First-principles data

Calculations on tetragonal BiAu$_{3}$Mg$_{2}$ [P4/mmm] with GGA-PBEsol yield a wavenumber of the lowest-lying optical phonon at the Brillouin zone centre (negative if imaginary) of 21.97 cm^-1.
With GGA-PBEsol, we obtain for monoclinic W$_{3}$Zr$_{3}$N$_{4}$ [C2] a wavenumber of the lowest-lying optical phonon at the Brillouin zone centre (negative if imaginary) of 111.3 cm^-1.
With GGA-PBEsol, we obtain for hexagonal Hf$_{2}$GeN [P6$_{3}$/mmc] a wavenumber of the lowest-lying optical phonon at the Brillouin zone centre (negative if imaginary) of 63.47 cm^-1.
Calculations on PdIrTe3 [Cmc21] with PET-OMat-S (machine-learned potential) yield a wavenumber of the lowest-lying optical phonon at the Brillouin zone centre (negative if imaginary) of 49.45 cm^-1.
Calculations on tetragonal In$_{2}$Rh [I4/mcm] with GGA-PBEsol yield a wavenumber of the lowest-lying optical phonon at the Brillouin zone centre (negative if imaginary) of 74.08 cm^-1.
Calculations on tetragonal AgNiCo$_{2}$ [P4mm] with EAM (force field) yield a wavenumber of the lowest-lying optical phonon at the Brillouin zone centre (negative if imaginary) of 97.84 cm^-1.
With PET-MAD-S 1.6 (machine-learned potential), we obtain for monoclinic RhTa [P2/m] a wavenumber of the lowest-lying optical phonon at the Brillouin zone centre (negative if imaginary) of 56.14 cm^-1.
With PET-OMat-S (machine-learned potential), we obtain for monoclinic AlVO$_{3}$ [P2$_{1}$/m] (remark: not the ground state) a wavenumber of the lowest-lying optical phonon at the Brillouin zone centre (negative if imaginary) of 179.7 cm^-1.
Calculations on SnNi2Se3 [P-3m1] with MACE-MPA-0 (machine-learned potential) yield a wavenumber of the lowest-lying optical phonon at the Brillouin zone centre (negative if imaginary) of 61.51 cm^-1.
Calculations on TaNb2W8 [C2/m] with PET-MAD-S 1.6 (machine-learned potential) yield a wavenumber of the lowest-lying optical phonon at the Brillouin zone centre (negative if imaginary) of 99.55 cm^-1.
With BEEF-vdW, we obtain for YBiO2I2 [P4mm] a wavenumber of the lowest-lying optical phonon at the Brillouin zone centre (negative if imaginary) of 36.50 cm^-1.
Calculations on Fe2Co2Ni [I4mm] with PET-OMat-S (machine-learned potential) yield a wavenumber of the lowest-lying optical phonon at the Brillouin zone centre (negative if imaginary) of 101.6 cm^-1.
With SevenNet-0 (machine-learned potential), we obtain for rhombohedral Pd$_{6}$Ba$_{2}$GeAs [R-3m] a wavenumber of the lowest-lying optical phonon at the Brillouin zone centre (negative if imaginary) of 48.35 cm^-1.
Calculations on Co3Al4 [R-3m] with EAM (force field) yield a wavenumber of the lowest-lying optical phonon at the Brillouin zone centre (negative if imaginary) of 146.0 cm^-1.
Calculations on tetragonal Ga$_{4}$Co$_{5}$Fe [P4/mmm] with GGA-PBEsol yield a wavenumber of the lowest-lying optical phonon at the Brillouin zone centre (negative if imaginary) of 83.08 cm^-1.
With GGA-PBEsol, we obtain for rhombohedral ordered In$_{0.6}$Al$_{0.4}$P$_{0.2}$Sb$_{0.8}$ [R3m] a wavenumber of the lowest-lying optical phonon at the Brillouin zone centre (negative if imaginary) of 26.65 cm^-1.
Calculations on tetragonal MnScGe [I4/mmm] with PET-OMat-S (machine-learned potential) yield a wavenumber of the lowest-lying optical phonon at the Brillouin zone centre (negative if imaginary) of 126.8 cm^-1.
Calculations on orthorhombic VTi$_{2}$O$_{6}$ [Pnnm] with CHGNet 0.3.0 (machine-learned potential) yield a wavenumber of the lowest-lying optical phonon at the Brillouin zone centre (negative if imaginary) of -39.00 cm^-1.
Calculations on Sr2GeNAs [P21/m] with PET-MAD-S 1.6 (machine-learned potential) yield a wavenumber of the lowest-lying optical phonon at the Brillouin zone centre (negative if imaginary) of 72.90 cm^-1.
With PET-MAD-S 1.6 (machine-learned potential), we obtain for tetragonal Mo$_{4}$VGe$_{3}$ [I4/mcm] a wavenumber of the lowest-lying optical phonon at the Brillouin zone centre (negative if imaginary) of 107.4 cm^-1.
Calculations on tetragonal InPtRhHf [I-4m2] with GGA-PBEsol yield a wavenumber of the lowest-lying optical phonon at the Brillouin zone centre (negative if imaginary) of 106.8 cm^-1.
Calculations on orthorhombic ZnBeTe$_{2}$ [Pmc2$_{1}$] with GGA-PBEsol yield a wavenumber of the lowest-lying optical phonon at the Brillouin zone centre (negative if imaginary) of 46.16 cm^-1.
With GGA-PBEsol, we obtain for orthorhombic Zn$_{5}$PtY$_{6}$ [Cmmm] a wavenumber of the lowest-lying optical phonon at the Brillouin zone centre (negative if imaginary) of 47.67 cm^-1.
Calculations on trigonal AgMgCl$_{3}$ [P-31m] with PET-OMat-S (machine-learned potential) yield a wavenumber of the lowest-lying optical phonon at the Brillouin zone centre (negative if imaginary) of 44.65 cm^-1.
With SevenNet-l3i5 (machine-learned potential), we obtain for tetragonal CuTlF$_{3}$ [I4/mcm] a wavenumber of the lowest-lying optical phonon at the Brillouin zone centre (negative if imaginary) of 43.34 cm^-1.
With MACE-MPA-0 (machine-learned potential), we obtain for TaNi4Ga [C2/m] a wavenumber of the lowest-lying optical phonon at the Brillouin zone centre (negative if imaginary) of -32.85 cm^-1.
Calculations on tetragonal Fe$_{8}$Si [I4/mmm] with r2SCAN meta-GGA (remark: doubtful: it relaxed to a cell whose proportions differ from the given one's by over 8%) yield a wavenumber of the lowest-lying optical phonon at the Brillouin zone centre (negative if imaginary) of 108.2 cm^-1.
With GGA-PBEsol, we obtain for SrLaCu2Sb2 [P-3m1] a wavenumber of the lowest-lying optical phonon at the Brillouin zone centre (negative if imaginary) of 75.95 cm^-1.
With PET-OMat-S (machine-learned potential), we obtain for Ba2ThAg2Se5 [C2/m] a wavenumber of the lowest-lying optical phonon at the Brillouin zone centre (negative if imaginary) of 35.93 cm^-1.
Calculations on SrCaAg [I4mm] with GGA-PBEsol yield a wavenumber of the lowest-lying optical phonon at the Brillouin zone centre (negative if imaginary) of 78.51 cm^-1.
With MACE-MPA-0 (machine-learned potential), we obtain for monoclinic Ni$_{5}$FeMn$_{4}$ [C2/m] a wavenumber of the lowest-lying optical phonon at the Brillouin zone centre (negative if imaginary) of 76.99 cm^-1.
Calculations on hexagonal Al$_{6}$CoGe$_{2}$ [P-62m] with PET-OMat-S (machine-learned potential) yield a wavenumber of the lowest-lying optical phonon at the Brillouin zone centre (negative if imaginary) of 60.11 cm^-1.